Calculated properties

r2SCAN molecular dynamics predicts that the recoil ejection of H from the surface of H-terminated Si(111) (one H per surface Si) after addition of 5.2 HCl per nm² (kick along the outward normal to the H atom, which has 1 H-Si bond to the surface and lies 2.27 Å below the highest atom, 1.15 nm² cell at 0 K, one trajectory after a recoil of 4.203 eV) has a force on H at 39.58 fs (positive back toward the surface) of -0.06 eV/Å and a force on H at 48.86 fs (positive back toward the surface) of 0.00 eV/Å.